First-principles data

r²SCAN with the gap of HSE06, with independent particles run on Ag2Ge2Sb2Se5S (space group Pc) finished: maximum refractive index over all polarization directions at a wavelength of 1550 nm = 3.73
r2SCAN run on Ga2TaNb3O12 (space group C2/m) finished: formation energy = -2.66 eV/atom
r²SCAN+U run on Pb2TiVO6 (space group Pmm2) finished: theoretical density = 7.51 g cm⁻³, energy above the lowest-energy combination of other phases = 8 meV atom⁻¹
r2SCAN run on SiB2O5 (space group C2) finished: rigidity modulus = 94 GPa, elastic modulus (E) = 223 GPa
r2SCAN run on LiVS2 (space group P63/mmc) finished: incompressibility = 62 GPa
r2SCAN run on CsPt2As3 (space group R-3m) finished: theoretical density = 6.72 g cm⁻³, energy above the lowest-energy combination of other phases = 237 meV atom⁻¹, cohesive energy = 3.83 eV/atom, density of states at the Fermi energy = 0.13 per eV per atom
r²SCAN+rVV10 run on RbNbTe2 (space group P6_3/mmc) finished: rigidity modulus = 31 GPa, elastic modulus (E) = 76 GPa
r²SCAN+rVV10 run on TlNbSe3 (space group Cmc21), (011) surface finished: γ_surf = 0.34 J/m^2
AMSET without the carriers' screening of phonons (r²SCAN's bands fitted to HSE06's, with spin-orbit coupling) run on KGeSb (space group R3m), temperature: 300, bands: hse06, carriers: electrons, doping: 19 finished: Seebeck coefficient calculated with AMSET at 300 K and an electron concentration of 10¹⁹ cm⁻³ = -296 μV/K, n-type PF_max at 300 K calculated with AMSET = 38.5 μW/(cm K²), maximum n-type power factor along the best axis at 300 K (AMSET) = 48.9 μW/(cm K²), n-type power factor anisotropy at 300 K (AMSET, best-axis peak over worst-axis value at the same doping) = 2.8, ZT at optimal n-type doping (T = 300 K, assumed κ_L) = 0.74
perturbation theory (r²SCAN) run on Mg2HgZnSb4 (space group P2_1), temperature: 600, bands: hse06, carriers: electrons, doping: 19 finished: high-frequency dielectric constant used as input to AMSET = 21.1
r2SCAN run on Cs4Cu2Cd5S8 (space group C2) finished: theoretical density = 4.72 g cm⁻³, energy above the lowest-energy combination of other phases = 30 meV atom⁻¹, cohesive energy = 3.02 eV/atom
harmonic phonons (r²SCAN+U, with PBEsol+U's Born charges) run on Ca9FeO10 (space group C2/m), element: Fe finished: square root of the one-axis MSD of iron atoms at 0 K calculated with r²SCAN+U = 0.0473 angstrom, square root of the one-axis MSD of iron atoms at 298 K calculated with r²SCAN+U = 0.089 angstrom
PBEsol run on Rb3P6N11 (space group P4_132) finished: cell volume per atom = 14.6 Å³/atom
PBEsol run on HfZrAlSi (space group Amm2), (100) surface finished: γ_surf = 2.08 J/m^2
r2SCAN run on Fe3Ir2TeS12 (space group P21/m) finished: net spin moment = 0.00 Bohr magnetons per atom
r²SCAN+rVV10 run on ZnGa4Sb4Te (space group P1) finished: rigidity modulus = 32 GPa, elastic modulus (E) = 79 GPa
r²SCAN+rVV10 run on TaAu2 (11-20) (space group P6/mmm) finished: work function = 5.47 eV
r²SCAN, with independent particles run on V2W2FeB4 (space group C2/m), gap: HSE06 finished: layer thickness d (OD = 3, λ = 193 nm) = 46 nm, thin-film refractive index (n) at λ = 193 nm = 1.92, 193 nm k value of the film = 2.28
r2SCAN run on LaAcAl2O6 (110) (space group Fm-3m) finished: VBM depth below vacuum = 6.21 eV
r2SCAN run on GeSi3 (10-14) (space group R-3m) finished: VBM depth below vacuum = 4.92 eV
a fit to the RPA's screening (on r²SCAN's bands) run on ScNbO4 (space group I4_1md) finished: range-separation parameter μ = 1.43 Å⁻¹
Boltzmann equation in r²SCAN+U run on NaCoO2 (space group Pna2_1) finished: coherence fraction κ_C/κ_L at 300 K (r2SCAN+U, BTE) = 17.00 %, r2SCAN+U BTE mode-averaged phonon linewidth normalized by frequency at 300 K = 4.00 %
r2SCAN run on NiTe (0001) (space group R-3m), NM calculation finished: work function = 4.68 eV
Boltzmann equation in r²SCAN+U run on Zn2NiSeO6 (space group C2/c) (remark: without scattering by spins) finished: ratio of κ_ph along the most conductive direction to that along the least conductive (300 K, Boltzmann equation, r²SCAN+U) = 1.51, lattice thermal conductivity along the least conductive direction at 300 K (BTE, r2SCAN+U) = 8.82 W m-1 K-1, r2SCAN+U direction-averaged lattice thermal conductivity κ_L at 300 K = 11.4 W m-1 K-1
PBEsol run on TiIr2Be (space group Fm-3m) finished: incompressibility = 264 GPa
r2SCAN run on Cu5Be7 (space group R-3m) finished: net spin moment = 0.00 Bohr magnetons per atom
r²SCAN+U run on SrW2O6 (space group C2/m) finished: cell volume per atom = 14.4 Å³/atom
r²SCAN+rVV10 run on LiBiCl4 (space group I41/a) finished: net spin moment = 0.00 Bohr magnetons per atom
r2SCAN run on TlInSe2 (space group R3m) finished: rigidity modulus = 21 GPa, elastic modulus (E) = 54 GPa
Boltzmann equation in r²SCAN+rVV10 run on ThOSe (space group P4/nmm), temperature: 300 finished: average κ_lat (r2SCAN+vdW, 300 K) = 8 W m-1 K-1, smallest principal value of the lattice thermal conductivity tensor at 300 K from the Boltzmann transport equation with r²SCAN = 4.87 W m-1 K-1, ratio of maximum to minimum directional lattice thermal conductivity at 300 K from the Boltzmann transport equation with the r2SCAN functional = 1.97, mean relative phonon linewidth at 300 K (BTE, r2SCAN) = 1.08 %, off-diagonal share of the lattice thermal conductivity at 300 K from r2SCAN Boltzmann transport = 1.42 %
r²SCAN+rVV10 run on Sr3BiN (space group P6_3/mmc), temperature: 300 finished: lattice thermal conductivity along the most conductive direction at 300 K (BTE, r2SCAN) = 1.61 W m-1 K-1, lattice contribution to the thermal conductivity at 300 K (directional average, single isotope per element, r2SCAN + BTE) = 1.50 W m-1 K-1, r2SCAN BTE 4ph share of heat-carrying phonon scattering at T = 300 K = 14.3 %, mean free path above which phonons carry half of the heat at 300 K (Boltzmann transport, r²SCAN) = 14.3 nm, aa component of the lattice thermal conductivity tensor at 300 K (BTE with r2SCAN force constants) = 1.45 W m-1 K-1, component of the lattice thermal conductivity tensor along b at 300 K (DFT-r2SCAN, BTE) = 1.45 W m-1 K-1
Boltzmann equation in r²SCAN+U run on delafossite CuRhO2 (space group R-3m), temperature: 300 finished: average lattice thermal conductivity at 300 K from the Boltzmann transport equation with r2SCAN+U = 71.50 W m-1 K-1, lattice thermal conductivity along the least conductive direction at 300 K (BTE, r2SCAN+U) = 67.25 W m-1 K-1, ratio of κ_ph along the most conductive direction to that along the least conductive (300 K, Boltzmann equation, r²SCAN+U) = 1.09, r2SCAN+U BTE mode-averaged phonon linewidth normalized by frequency at 300 K = 0.77 %, coherence fraction κ_C/κ_L at 300 K (r2SCAN+U, BTE) = 0.10 %